| compound | case | functional | remark | result |
|---|---|---|---|---|
| amorphous SiO2 with 4.1 OH/nm² | reaction O-H* + O-SiF3* → (O)2SiF2* + HF (later ligand exchange; following O-H* + SiF4 → O-SiF3* + HF; the grafted Si is bonded to one O of the surface), cell cross-section 1.45 nm² parallel to the surface | r2SCAN+rVV10 | this method missed its lab check on barriers; a higher saddle may lie on the way; one patch of a glass that a learned potential made | energy barrier 0.89 eV; energy barrier of the reverse surface reaction, from adsorbed products 0.51 eV |
| H-terminated Ge(001)-(2×1) except at the reaction site | reaction CH3* + H* → CH4(g) (recombinative desorption) at facing atoms of two dimer rows (Ge-CH3 and Ge-H), cell cross-section 2.56 nm² parallel to the surface | r2SCAN+rVV10 | this method missed its lab check on barriers | energy barrier 2.26 eV; energy barrier of the reverse surface reaction, from adsorbed products 1.07 eV |
| β-Si3N4(10-10) with 4.5 NH2 and 4.5 NH per nm² | etch step (*N)2SiF2 + HF(g) + NH3(g) → (*N)SiF3 + *NH + NH3(g) (HF breaking the Si-N back bond, with NH3 as the proton's relay; once the site has reacted with 1 HF), 1.32 nm² cell | rev-vdW-DF2//r2SCAN+rVV10 | r2SCAN+rVV10 missed its lab check on barriers; a higher saddle may lie on the way; a lower path may exist; the saddle covers only part of the step | activation barrier relative to the adsorbed state 1.28 eV |
| H/Si0.5Ge0.5(100)-(2×1) at a coverage of one H on each dimer atom | etch step (*GeH)(*Si)2Si(OH) + H2O(g) + H2O(g) → (*Si)2Si(OH)2 + *GeH2 + H2O(g) (H2O breaking the Si-Ge dimer bond, with a second H2O as the proton's relay), reactant geometry at Si: r(Si–O) = 1.66, r(Si–Si) = 2.35 and 2.36, r(Si–Ge) = 2.47 Å, scissile bond 2.47 Å, A_cell = 1.22 nm² | HSE06-D3(BJ)//r2SCAN+rVV10 with a ωB97M-V cluster correction | r2SCAN+rVV10 missed its lab check on barriers; one random arrangement of the alloy; the saddle may be that of another motion | activation barrier relative to the adsorbed reactants 0.99 eV; ETS (relative to separated reactants) 0.18 eV; backward activation energy Ea,b (adsorbed products as reference) 1.51 eV |
| clean (111) surface of silicon in its 2×2 adatom reconstruction | reaction Ga(C2H5)3(g) → Ga(C2H5)2* + C2H5* (dissociative adsorption; Ga(C2H5)2 goes to the Si rest atom and C2H5 to the Si adatom) at an adatom and the nearest rest atom (bare Si and bare Si), cell cross-section 1.54 nm² parallel to the surface | HSE06-D3(BJ)//r2SCAN+rVV10 | r2SCAN+rVV10 missed its lab check on barriers | activation barrier relative to the adsorbed state 0.21 eV; TS energy vs. separated reactants -1.29 eV; reverse barrier height Eb,rev 1.81 eV |